Simulation summary

crystal & system & functional & remark & result \\
\hline
Ru(0001) with no preadsorbed species & band of the bend of SiH bonded to three Ru (mixed with the wag of H bonded to Ru and Si; antisymmetric stretch of H bonded to Ru and Si; the 3rd highest in wavenumber of 3 such; one mode per cell) at the reacting site before the step Cl* + SiH3* → SiH3Cl (earlier: SiH3Cl dissociates at its bond to Cl), 1.0 nm² cell & r2SCAN+rVV10 & such values missed their lab check in r2SCAN+rVV10 & harmonic frequency 513 1/cm; harmonic frequency ω of the deuterated analog (D for H) 380 1/cm \\
alpha-cristobalite SiO$_{2}$ (101) surface carrying 4.9 × 10¹⁴ single silanols/cm² & band of the O-H stretch of hydrogen-bonded OH bonded to Si (one mode per cell) at the reacting site after the step O-Hf(C5H5)(OH)2* + H2O → O-Hf(OH)3* + CpH (earlier: HfCp(NMe2)3 binds at O-H and loses NMe2 as HNMe2, then H2O replaces the grafted group's NMe2 with OH, releasing HNMe2 (twice)), 1.6 nm² cell & PBEsol & such values missed their lab check in r2SCAN+rVV10; the product may have lower forms & harmonic frequency 2845 1/cm \\
hydroxylated ($\bar{1}$11) surface of monoclinic HfO$_{2}$ with 2.3 terminal OH/nm² and 2.3 bridging OH/nm² & band of the bend of OH bonded to Hf (one mode per cell) at the reacting site before the step O-H* + AlEt3 → O-AlEt2* + C2H6, 1.3 nm² cell & r2SCAN+rVV10 & such values missed their lab check in r2SCAN+rVV10 & harmonic frequency 691 1/cm \\
theta-aluminum oxide & complex formed by a silicon dopant on an aluminum site and hydrogen in an interstitial position, charge 0, C1 symmetry, local vibrational mode: the 2nd highest of 3 & r2SCAN & - & harmonic vibrational frequency 1751 1/cm; harmonic LVM frequency ω after D-for-H substitution at the defect 1260 1/cm \\